Computed values

crystal  system  functional  remark  thermochemical threshold energy at 0 K [eV]
CFClI⁻ + Cl dissociation channel of electron attachment to an isolated CFCl2I molecule  -  CCSD(T)//ωB97X-D3(BJ)  not checked against measurements  0.80
gas-phase DEA reaction HCNH + e⁻ → HNC + H⁻  parent molecule: iminomethyl radical  r2SCAN-D4//ωB97X-D3(BJ)  not checked against measurements  0.95
the gas-phase dissociative ionization e⁻ + IrH(PF3)2 → IrH(PF3)⁺ + PF3 + 2 e⁻  -  r2SCAN-D4//ωB97X-D3(BJ)  not checked against measurements  10.10
Ga(AsH3)⁻ + Cl dissociation channel of electron attachment to an isolated GaCl(AsH3) molecule  -  CCSD(T)//ωB97X-D3(BJ)  not checked against measurements  4.28
dissociative attachment of a free electron to an isolated PdO molecule producing Pd and O⁻  -  CCSD(T)//ωB97X-D3(BJ)  not checked against measurements  0.92
gas-phase dissociative ionization e⁻ + Ga(allyl)Me → GaMe⁺ + allyl + 2 e⁻  -  B2GP-PLYP-D3(BJ)//ωB97X-D3(BJ)  not checked against measurements  8.60
the gas-phase dissociative electron attachment e⁻ + AlHF2 → AlF2 + H⁻  -  B2GP-PLYP-D3(BJ)//ωB97X-D3(BJ)  not checked against measurements  3.05
gas-phase dissociative electron attachment e⁻ + Zr(NH2)(NMe2) → Zr(NMe2)⁻ + NH2  -  B2GP-PLYP-D3(BJ)//ωB97X-D3(BJ)  not checked against measurements; a ground state's spin is unsure; spin-contaminated  3.92
gas-phase dissociative ionization e⁻ + n-C4F9 → CF3CF2CF2CF + F⁺ + 2 e⁻  parent molecule: nonafluorobutyl radical  ωB97M-V//ωB97X-D3(BJ)  not checked against measurements  22.12
gas-phase dissociative electron attachment e⁻ + SiCpMe3 → SiMe3 + Cp⁻  -  B2GP-PLYP-D3(BJ)//ωB97X-D3(BJ)  not checked against measurements  1.42
the gas-phase dissociative electron attachment e⁻ + CuCl(OH2) → Cu(OH2)⁻ (as loosely held pieces) + Cl  -  CCSD(T)//ωB97X-D3(BJ)  not checked against measurements  3.38
the gas-phase dissociative ionization e⁻ + NHiPr → iPr⁺ + NH + 2 e⁻  parent molecule: isopropylaminyl radical  B2GP-PLYP-D3(BJ)//ωB97X-D3(BJ)  not checked against measurements  10.55